Simulation summary

- ferroelectric orthorhombic HfO₂, Mg_Hf–Si_Hf complex, charge -3, spin 1/2, about C1 symmetry, nucleus: O with 3 Hf at 2.07 to 2.14 Å, 2.72 Å from the atom with the most spin: PBEsol on HSE06 geometries (remark: the electron may be partly the host's own) isotropic ¹⁷O hyperfine coupling a -37.7 MHz, axial ¹⁷O hyperfine coupling b (A∥ = a + 2b) -3.64 MHz, quadrupole coupling eQVzz/h of ¹⁷O -1.20 MHz, net spin on the atom (in its Voronoi cell) 0.046 electrons